{"formula": "HfZrTi2O8", "sg": "C222", "xc": "r2SCAN+rVV10", "remark": "doubtful: it includes the strain energy of another functional's geometry", "excess enthalpy over a mechanical mixture of I-4m2 HfTiO4 and I-4m2 ZrTiO4 [meV per atom]": 0.780}